Computed values

harmonic transition-state theory on rev-vdW-DF2 predicts that the reaction Al(C2H5)3I* → Al(C2H5)3* + I* on Al/Cu-terminated θ-CuAl2(101) (remark: this method missed its lab check on barriers; only an estimate, as no saddle converged) has a base-10 logarithm of the forward reaction rate constant in s⁻¹ at 200 °C of 10.8, a base-10 logarithm of the forward reaction rate constant in s⁻¹ at 300 °C of 11.1, a base-10 logarithm of the forward reaction rate constant in s⁻¹ at 400 °C of 11.4 and a lg(k_rev/s⁻¹) at 300 °C, site-normalised, unit coverages of 7.7.

DFT-HSE06 gives P replacing one Si atom near the interface of the SiO2/Si(001) stack after H addition (distance from interface 1 into the Si: 2.7 Å) (remark: one site in one model; shallow levels aren't counted; includes a wider rearrangement of the stack) a single stable charge state over the full range of E_F in the Si gap of 0.00 e.